* Rh-Co-Cu-Al compound Rh2CoCuAl4 (space group R-3m, #166): DFT-PBEsol (remark: without LO-TO splitting) highest-frequency Γ mode without LO–TO splitting 339 1/cm
* Ta-Nb-W compound Ta4Nb3W (space group P4/mmm, #123): r2SCAN-L N(E) within ~0.2 eV of EF 1.292 states/eV per atom
* K2ScRuO6 (potassium scandium ruthenium oxide) (space group Fm-3m, #225): DFT-PBEsol softest optical mode frequency at q = 0 (negative if unstable) 142.9 1/cm
* UBi2O6 (uranium bismuth oxide) (space group P-3m1, #164): DFT-r2SCAN total (electronic + ionic) dielectric constant 48.7
* Na2ScBiSe2S2 (space group P2/m, #10), (001) in-plane biaxial strain of +0.5%: DFT-PBEsol absorption edge at α = 10 μm⁻¹ 2.269 eV, reflectivity at 589 nm 35.04 %, index of refraction n for 589 nm light 3.896, extinction coefficient at 589 nm 0.150, index of refraction n for 193 nm light 1.105, extinction coefficient at 193 nm 1.420
* Fe3Ir4Si (iron iridium silicide) (space group I4/mmm, #139): optB86b-vdW (remark: not the ground state; doubtful: it includes the strain energy of another functional's geometry) formation energy per atom -0.14 eV atom⁻¹
* Lu-In compound LuIn2 (space group P6/mmm, #191): DFT-HSE06 V/N 24.5 Å3/atom
* Cr-Cu compound CrCu3 (space group I4/mmm, #139): DFT-HSE06 N(E) within ~0.4 eV of EF 0.219 states/eV per atom, highest Γ-point phonon frequency of the simulation cell 246.5 1/cm, largest single-site spin moment (m_max) 3.867 Bohr magnetons
* Fr2TiH6 (francium titanium hydride) (space group P-3m1, #164), at the lattice parameters of Fr2HfH6: DFT-HSE06 average distance from each atom to its closest neighbor 2.160 angstrom, average Ti-site bond length (6 nearest neighbors) 1.824 angstrom
* CuP2WSe6 (space group C2): DFT-r2SCAN (remark: doubtful: a missing or small moment may come from starting with too little spin, or none) N(E) within ~0.2 eV of EF 0.514 states/eV per atom
* Ta-Nb-Ni-Al compound TaNb2Ni2Al7 (space group Cm, #8), -3% uniaxial deformation along [010]: DFT-PBEsol N(E) within ~0.4 eV of EF 0.596 states/eV per atom, total energy per atom referenced to zero strain 12.06 meV per atom, uniaxial stress (tension positive) -9.083 GPa
* Mo-W-Co-Ni compound MoWCo4Ni2 (space group Cmmm, #65), (010) in-plane biaxial strain of -2.4%: r2SCAN+rVV10 V/N 11.0 Å3/atom